Calculated properties

When CsTlHg2Sb2 (P-3m1) is calculated with DFT (r2SCAN), the G_Hill is 12.36 GPa, the Young's modulus (Voigt–Reuss–Hill average) is 31.96 GPa, the elastic constant C11 is 61.50 GPa, the elastic constant C12 is 34.73 GPa, the elastic constant C13 is 14.20 GPa and the elastic constant C33 is 22.96 GPa.
When orthorhombic As3CsMg2Zn2 (Pmmm) is calculated with PET-MAD-S 1.6 (machine-learned potential), the G_Hill is 22.50 GPa, the Young's modulus (Voigt–Reuss–Hill average) is 55.12 GPa, the Poisson's ratio (Hill) is 0.225, the polycrystalline longitudinal elastic wave velocity v_l is 3.762 km/s, the shear sound speed (polycrystalline) is 2.241 km/s and the θ_D from elastic constants is 253.0 K.